First-principles data

Task: estimate the PBEsol result for Y-doped polar orthorhombic HfO$_{2}$ (Pca2₁) with Y on 12.5% of cation sites and charge-compensating vacancies on 3.12% of O sites ((111) thin film under -2% epitaxial strain, equal biaxial, one Hf$_{28}$Y$_{4}$O$_{62}$ SQS supercell, single-domain, Cartesian 1 along the longest lattice vector of the polar cell, 3 along +P with fluorite as the zero of polarization) (remark: not checked against measurements).
Answer: piezoelectric tensor component e$_{33}$ -1.01 C m⁻², piezoelectric tensor component e$_{31}$ -0.33 C m⁻², piezoelectric tensor component e$_{32}$ -0.98 C m⁻², piezoelectric tensor component e$_{15}$ 0.16 C m⁻² and piezoelectric tensor component e$_{24}$ 0.70 C m⁻²

Task: estimate the HSE06 result for wurtzite ZnS with 41.7% Ca on the cation sublattice (stress-free, Zn$_{28}$Ca$_{20}$S$_{48}$ SQS supercell, one configuration, monodomain) (remark: not checked against measurements).
Answer: piezoelectric tensor component e$_{33}$ 1.24 C m⁻², piezoelectric tensor component e$_{31}$ -0.16 C m⁻², piezoelectric tensor component e$_{15}$ -0.09 C m⁻² and e$_{31}$,eff of a substrate-clamped thin film -1.01 C m⁻²

Q: What does LDA give for HfO$_{2}$ in the polar orthorhombic (Pca2₁) phase with anion-site N (3.12%) and compensating vacancies on 1.56% of the O sites (Hf$_{32}$O$_{61}$N$_{2}$ cell, single-domain (001) film at -2% equibiaxial strain, index 1 for the long axis and 3 for the direction of polarization with respect to fluorite) (remark: not checked against measurements)?
A: The piezoelectric tensor component e$_{33}$ is -0.66 C m⁻², the piezoelectric tensor component e$_{31}$ is -0.58 C m⁻², the piezoelectric tensor component e$_{32}$ is -1.29 C m⁻², the piezoelectric tensor component e$_{15}$ is 0.06 C m⁻² and the piezoelectric tensor component e$_{24}$ is 0.82 C m⁻².

Task: estimate the PBEsol result for ZnO (wurtzite), Li content 8.33% and Y content 8.33% of cation sites (stress-free, Zn$_{40}$Li$_{4}$Y$_{4}$O$_{48}$ SQS supercell, one configuration, monodomain) (remark: not checked against measurements).
Answer: piezoelectric tensor component e$_{33}$ 1.52 C m⁻², piezoelectric tensor component e$_{31}$ -0.70 C m⁻², piezoelectric tensor component e$_{15}$ -0.50 C m⁻² and e$_{31}$,eff of a substrate-clamped thin film -1.62 C m⁻²

Q: What does LDA give for La,Gd-codoped polar orthorhombic (Pca2_1) Hf$_{0.5}$Zr$_{0.5}$O$_{2}$ with La on 6.25% and Gd on 6.25% of the cation sites and compensating vacancies on 3.12% of the O sites (zero external stress, one Hf$_{14}$Zr$_{14}$La$_{2}$Gd$_{2}$O$_{62}$ SQS supercell, one domain, index 1 for the long axis and 3 for the polar axis, pointing along P relative to fluorite) (remark: not checked against measurements)?
A: The piezoelectric tensor component e$_{33}$ is -1.14 C m⁻², the piezoelectric tensor component e$_{31}$ is -0.21 C m⁻², the piezoelectric tensor component e$_{32}$ is -0.98 C m⁻², the piezoelectric tensor component e$_{15}$ is 0.22 C m⁻² and the piezoelectric tensor component e$_{24}$ is 0.81 C m⁻².

Task: estimate the HSE06 result for AlN (wurtzite), Sr content 12.5% and Hf content 12.5% of cation sites (stress-free, Al$_{36}$Sr$_{6}$Hf$_{6}$N$_{48}$ SQS supercell, one configuration, monodomain) (remark: not checked against measurements).
Answer: piezoelectric tensor component e$_{33}$ 1.34 C m⁻², piezoelectric tensor component e$_{31}$ -0.58 C m⁻², piezoelectric tensor component e$_{15}$ -0.32 C m⁻² and e$_{31}$,eff of a substrate-clamped thin film -1.14 C m⁻²

Q: What does r2SCAN give for Ba-doped polar orthorhombic Hf$_{0.5}$Zr$_{0.5}$O$_{2}$ (Pca2₁) with Ba on 6.25% of cation sites and charge-compensating vacancies on 3.12% of O sites ((001) thin film under 0% epitaxial strain, equal biaxial, one Hf$_{15}$Zr$_{15}$Ba$_{2}$O$_{62}$ SQS supercell, single-domain, Cartesian 1 along the longest lattice vector of the polar cell, 3 along +P with fluorite as the zero of polarization) (remark: not checked against measurements)?
A: The piezoelectric tensor component e$_{33}$ is -1.40 C m⁻², the piezoelectric tensor component e$_{31}$ is -1.80 C m⁻², the piezoelectric tensor component e$_{32}$ is -2.01 C m⁻², the piezoelectric tensor component e$_{15}$ is -0.40 C m⁻² and the piezoelectric tensor component e$_{24}$ is 0.48 C m⁻².

Q: What does r²SCAN+rVV10 give for Zn-doped polar orthorhombic ZrO$_{2}$ (Pca2₁) with Zn on 3.12% of cation sites and charge-compensating vacancies on 1.56% of O sites ((001) thin film under +2% epitaxial strain, equal biaxial, one Zr$_{31}$ZnO$_{63}$ SQS supercell, single-domain, Cartesian 1 along the longest lattice vector of the polar cell, 3 along +P with fluorite as the zero of polarization) (remark: not checked against measurements)?
A: The piezoelectric tensor component e$_{33}$ is -2.05 C m⁻², the piezoelectric tensor component e$_{31}$ is -2.84 C m⁻², the piezoelectric tensor component e$_{32}$ is -2.15 C m⁻², the piezoelectric tensor component e$_{15}$ is -0.49 C m⁻² and the piezoelectric tensor component e$_{24}$ is 0.55 C m⁻².

Task: estimate the r2SCAN result for the polar orthorhombic Pca21 phase of ZrO$_{2}$ codoped with nitrogen on 1.56% and chlorine on 1.56% of the anion sites (no applied stress, Zr$_{32}$O$_{62}$NCl model cell, single-domain crystal, axis convention: 1 the longest axis, 3 parallel to P on the fluorite-referenced branch) (remark: not checked against measurements).
Answer: piezoelectric tensor component e$_{33}$ -1.49 C m⁻², piezoelectric tensor component e$_{31}$ -2.06 C m⁻², piezoelectric tensor component e$_{32}$ -1.96 C m⁻², piezoelectric tensor component e$_{15}$ -0.34 C m⁻² and piezoelectric tensor component e$_{24}$ 0.70 C m⁻²

Task: estimate the LDA result for the polar Pca2₁ phase of Hf$_{0.5}$Zr$_{0.5}$O$_{2}$ with 12.5 cat.% Ti ((111) thin film under +2% epitaxial strain, equal biaxial, one Hf$_{14}$Zr$_{14}$Ti$_{4}$O$_{64}$ SQS supercell, single-domain, Cartesian 1 along the longest lattice vector of the polar cell, 3 along +P with fluorite as the zero of polarization) (remark: not checked against measurements).
Answer: piezoelectric tensor component e$_{33}$ -2.42 C m⁻², piezoelectric tensor component e$_{31}$ -3.92 C m⁻², piezoelectric tensor component e$_{32}$ -2.75 C m⁻², piezoelectric tensor component e$_{15}$ -0.67 C m⁻² and piezoelectric tensor component e$_{24}$ 0.64 C m⁻²

Task: estimate the PBEsol result for wurtzite GaN with Ca on 16.7% of the cation sites and Zr on 16.7% of the cation sites ((0001) film at -2% biaxial strain, one quasi-random Ga32Ca8Zr8N48 cell, single domain) (remark: not checked against measurements).
Answer: piezoelectric tensor component e$_{33}$ 0.89 C m⁻², piezoelectric tensor component e$_{31}$ -0.71 C m⁻², piezoelectric tensor component e$_{15}$ -0.45 C m⁻² and e$_{31}$,eff of a substrate-clamped thin film -1.12 C m⁻²

Q: What does PBEsol give for polar o-Hf$_{0.5}$Zr$_{0.5}$O$_{2}$ co-doped on the cation sublattice with Ba (6.25%) and Nb (12.5%) (zero external stress, one Hf$_{13}$Zr$_{13}$Nb$_{4}$Ba$_{2}$O$_{64}$ SQS supercell, one domain, index 1 for the long axis and 3 for the polar axis, pointing along P relative to fluorite) (remark: not checked against measurements)?
A: The piezoelectric tensor component e$_{33}$ is -1.52 C m⁻², the piezoelectric tensor component e$_{31}$ is -2.29 C m⁻², the piezoelectric tensor component e$_{32}$ is -2.23 C m⁻², the piezoelectric tensor component e$_{15}$ is -0.33 C m⁻² and the piezoelectric tensor component e$_{24}$ is 0.67 C m⁻².

Task: estimate the PBEsol result for polar orthorhombic (Pca21) ZrO2 with La on 3.12% of the cation sites, Sc on 3.12% of the cation sites and compensating vacancies on 1.56% of the O sites (stress-free, one quasi-random Zr30LaScO63 cell, single domain, axis 1 the long one and 3 along the polarization as counted from fluorite) (remark: not checked against measurements).
Answer: piezoelectric tensor component e$_{33}$ -1.54 C m⁻², piezoelectric tensor component e$_{31}$ -1.39 C m⁻², piezoelectric tensor component e$_{32}$ -1.89 C m⁻², piezoelectric tensor component e$_{15}$ -0.24 C m⁻² and piezoelectric tensor component e$_{24}$ 0.70 C m⁻²

Q: What does HSE06 give for Gd,Ti-codoped polar orthorhombic (Pca2_1) Hf$_{0.5}$Zr$_{0.5}$O$_{2}$ with Gd on 6.25% and Ti on 3.12% of the cation sites and compensating vacancies on 1.56% of the O sites (zero external stress, one Zr$_{15}$Hf$_{14}$Gd$_{2}$TiO$_{63}$ SQS supercell, one domain, index 1 for the long axis and 3 for the polar axis, pointing along P relative to fluorite) (remark: not checked against measurements; functionals disagree widely)?
A: The piezoelectric tensor component e$_{33}$ is -1.90 C m⁻².

Task: estimate the r2SCAN result for HfO$_{2}$ in the polar orthorhombic (Pca2₁) phase with anion-site C (3.12%) and compensating vacancies on 3.12% of the O sites (no applied stress, Hf$_{32}$C$_{2}$O$_{60}$ model cell, single-domain crystal, axis convention: 1 the longest axis, 3 parallel to P on the fluorite-referenced branch) (remark: not checked against measurements).
Answer: piezoelectric tensor component e$_{33}$ -1.13 C m⁻², piezoelectric tensor component e$_{31}$ -1.56 C m⁻², piezoelectric tensor component e$_{32}$ -1.12 C m⁻², piezoelectric tensor component e$_{15}$ -0.09 C m⁻² and piezoelectric tensor component e$_{24}$ 0.70 C m⁻²